Calculated properties

| crystal | symmetry | case | method | oxygen-vacancy donor ionization energy (EC − ED) [eV] | energy separation between the deepest defect level and the nearest band edge [eV] |
|---|---|---|---|---|---|
| high-temperature hexagonal barium aluminum oxide | - | O vacancy defect | r2SCAN, against HSE06's band edges | 2.27 | 2.69 |
| cubic perovskite barium zirconium oxide | - | O vacancy defect | r2SCAN, against HSE06's band edges | 0.42 | 1.27 |
| geikielite (magnesium titanium trioxide) | R-3 | O vacancy defect | r2SCAN, against HSE06's band edges | 1.21 | 1.71 |